Calculated properties

Formula; Symmetry; System; Method; Remark; Result
beta-Si3N4; P63/m; interstitial N, net spin 1 μB at charge 0 and 0 μB at charge -1, in a metastable form at charge -1; r2SCAN + one-dimensional multiphonon theory with HSE06 coupling; "from an extrapolated curve; other routes probably dominate; such values missed their lab check badly, and real capture can be far faster"; hole capture cross section by direct multiphonon emission at 300 K for the defect in charge state -1 3.4e-17 cm²
α-quartz SiO2; P3221; N on O's site, net spin 1 μB at charge 0 and 0 μB at charge -1; r2SCAN + one-dimensional multiphonon theory with HSE06 coupling; "from an extrapolated curve; other routes probably dominate; such values missed their lab check badly, and real capture can be far faster"; hole capture cross section by direct multiphonon emission at 300 K for the defect in charge state -1 1.5e-18 cm²
3C-silicon carbide; #216; V_{Si}, N↑ − N↓ equivalent to 2 μB at q = 0 and 3 μB at q = -1, higher-lying local minimum at q = 0; r2SCAN + one-dimensional multiphonon theory with HSE06 coupling; "may be a broken-symmetry spin state; other routes probably dominate; depends on where the coupling is taken; such values missed their lab check badly, and real capture can be far faster"; direct MPE electron capture cross section at 300 K (initial charge 0) 4.8e-20 cm²
β-gallium oxide; #12; C_{O}, O site surrounded by 3 Ga atoms averaging 1.87 Å away, m_tot(q = +2) = 0 μB, m_tot(q = +1) = 1 μB, q = +2 not in its ground-state configuration; HSE06 + one-dimensional multiphonon theory; "one charge is never the lowest (negative U); a lower electronic state was found; the host also self-traps holes; the repulsion is overstated; such values missed their lab check badly, and real capture can be far faster"; "hole capture cross section by direct multiphonon emission at 300 K for the defect in charge state +1 3.7e-20 cm²; hole capture cross section by direct multiphonon emission at 150 K for the defect in charge state +1 1.4e-21 cm²; hole capture cross section by direct multiphonon emission at 450 K for the defect in charge state +1 1.6e-19 cm²; hole capture coefficient C_p at 300 K by direct multiphonon capture, initial charge state +1 2.2e-13 cm³/s; activation energy of the hole capture cross section near 300 K for charge state +1 0.10 eV"
Si (silicon); -; Te_{Si}–V_{Si} complex, total magnetization (μB): 2 for q = 0, 1 for q = -1; DD-r2SCAN + one-dimensional multiphonon theory with HSE06 coupling; "the spin is unsure; from an extrapolated curve; such values missed their lab check badly, and real capture can be far faster"; direct MPE electron capture cross section at 300 K (initial charge 0) 2.7e-15 cm²
baddeleyite-type hafnium oxide; -; In_{Hf}–V_{O} complex, at the O site with 3 Hf neighbors (average distance 2.08 Å), spin moment 0 μB in the +1 charge state and 1 μB in the 0 charge state; r2SCAN + one-dimensional multiphonon theory with HSE06 coupling; "one charge is never the lowest (negative U); the host also self-traps holes; other routes probably dominate; such values missed their lab check badly, and real capture can be far faster"; hole capture cross section by direct multiphonon emission at 300 K for the defect in charge state 0 1.2e-22 cm²
InGaZnO4; P2/m; N on O's site, with its cations ordered, on the O site with 2 Ga + 2 Zn neighbours at a mean 1.99 Å, net spin 2 μB at charge +1 and 1 μB at charge 0, in a metastable form at charge 0; HISS + one-dimensional multiphonon theory with HSE06 coupling; "one charge is never the lowest (negative U); other routes probably dominate; depends on where the coupling is taken; such values missed their lab check badly, and real capture can be far faster"; direct MPE electron capture cross section at 300 K (initial charge +1) 3.9e-23 cm²
GaN (gallium nitride); -; O_{i}, N↑ − N↓ equivalent to 1 μB at q = -1 and 0 μB at q = -2, higher-lying local minimum at q = -2; r2SCAN + one-dimensional multiphonon theory with HSE06 coupling; "one charge is never the lowest (negative U); from an extrapolated curve; other routes probably dominate; depends on where the coupling is taken; such values missed their lab check badly, and real capture can be far faster"; hole capture cross section by direct multiphonon emission at 300 K for the defect in charge state -2 2.2e-17 cm²
zinc blende Si0.5Ge0.5; #216; Rh_{Si}, chemically ordered alloy, total spin moment of 1 μ_B in the 0 charge state and 0 μ_B in the -1 charge state; DD-r2SCAN + one-dimensional multiphonon theory with HSE06 coupling; "the same atoms are lower as another defect; from an extrapolated curve; other routes probably dominate; such values missed their lab check badly, and real capture can be far faster"; hole capture cross section by direct multiphonon emission at 300 K for the defect in charge state -1 1.3e-23 cm²
monoclinic ZrO2; P21/c; vacancy of Zr, net spin 1 μB at charge -1 and 0 μB at charge -2, in a metastable form at charge -1; HSE06 + one-dimensional multiphonon theory; "one charge is never the lowest (negative U); depends on where the coupling is taken; such values missed their lab check badly, and real capture can be far faster"; "direct MPE electron capture cross section at 300 K (initial charge -1) 3e-22 cm²; direct MPE electron capture cross section at 150 K (initial charge -1) 6.7e-24 cm²; direct MPE electron capture cross section at 450 K (initial charge -1) 5.1e-21 cm²; electron capture coefficient C_n at 300 K by direct multiphonon capture, initial charge state -1 2e-15 cm³/s; activation energy of the electron capture cross-section near 300 K, charge state -1 0.17 eV"
Si2N2O (disilicon dinitride oxide); #36; V_{Si}, N↑ − N↓ equivalent to 1 μB at q = -1 and 0 μB at q = -2, higher-lying local minimum at q = -1; DD-r2SCAN + one-dimensional multiphonon theory with HSE06 coupling; "one charge is never the lowest (negative U); from an extrapolated curve; other routes probably dominate; such values missed their lab check badly, and real capture can be far faster"; hole capture cross section by direct multiphonon emission at 300 K for the defect in charge state -2 1.8e-20 cm²
α-alumina; #167; Ir_{i}, N↑ − N↓ equivalent to 0 μB at q = +3 and 1 μB at q = +2, higher-lying local minimum at q = +2; HSE06 + one-dimensional multiphonon theory; "the same atoms are lower as another defect; the carrier changes its orbital on the way; from an extrapolated curve; other routes probably dominate; such values missed their lab check badly, and real capture can be far faster"; "direct MPE electron capture cross section at 300 K (initial charge +3) 5.6e-16 cm²; direct MPE electron capture cross section at 150 K (initial charge +3) 6e-16 cm²; direct MPE electron capture cross section at 450 K (initial charge +3) 9.3e-16 cm²; electron capture coefficient C_n at 300 K by direct multiphonon capture, initial charge state +3 1.1e-08 cm³/s; activation energy of the electron capture cross-section near 300 K, charge state +3 0.02 eV"
AlN (aluminum nitride); -; C_{i}, total magnetization (μB): 1 for q = +1, 2 for q = 0; HSE06 + one-dimensional multiphonon theory; "the spin is unsure; other routes probably dominate; such values missed their lab check badly, and real capture can be far faster"; "direct MPE electron capture cross section at 300 K (initial charge +1) 5.3e-21 cm²; direct MPE electron capture cross section at 150 K (initial charge +1) 4.9e-21 cm²; direct MPE electron capture cross section at 450 K (initial charge +1) 1.2e-20 cm²; electron capture coefficient C_n at 300 K by direct multiphonon capture, initial charge state +1 1.1e-13 cm³/s; activation energy of the electron capture cross-section near 300 K, charge state +1 0.03 eV"
ZnO (zinc oxide); -; Rh_{Zn}, total magnetization (μB): 2 for q = +1, 3 for q = 0; HISS + one-dimensional multiphonon theory with HSE06 coupling; "a lower electronic state was found; one vibration describes it poorly; other routes probably dominate; such values missed their lab check badly, and real capture can be far faster"; direct MPE electron capture cross section at 300 K (initial charge +1) 3.9e-15 cm²
HfSiO4; I41/amd; vacancy of Hf, net spin 1 μB at charge -1 and 0 μB at charge -2; HSE06 + one-dimensional multiphonon theory; "one charge is never the lowest (negative U); the carrier changes its orbital on the way; from an extrapolated curve; near or past the s-wave limit, so it only shows fast capture; such values missed their lab check badly, and real capture can be far faster"; "hole capture cross section by direct multiphonon emission at 300 K for the defect in charge state -2 5.5e-13 cm²; hole capture cross section by direct multiphonon emission at 150 K for the defect in charge state -2 9.6e-13 cm²; hole capture cross section by direct multiphonon emission at 450 K for the defect in charge state -2 4.2e-13 cm²; hole capture coefficient C_p at 300 K by direct multiphonon capture, initial charge state -2 3.4e-06 cm³/s; activation energy of the hole capture cross section near 300 K for charge state -2 -0.02 eV"
CuAu-I ordered In0.5Ga0.5As; #115; Ir_{Ga}, total magnetization (μB): 1 for q = +1, 2 for q = 0; HSE06 + one-dimensional multiphonon theory; "the spin is unsure; other routes probably dominate; such values missed their lab check badly, and real capture can be far faster"; "direct MPE electron capture cross section at 300 K (initial charge +1) 2.7e-21 cm²; direct MPE electron capture cross section at 150 K (initial charge +1) 4.5e-21 cm²; direct MPE electron capture cross section at 450 K (initial charge +1) 1.8e-21 cm²; electron capture coefficient C_n at 300 K by direct multiphonon capture, initial charge state +1 1.6e-13 cm³/s; activation energy of the electron capture cross-section near 300 K, charge state +1 -0.02 eV"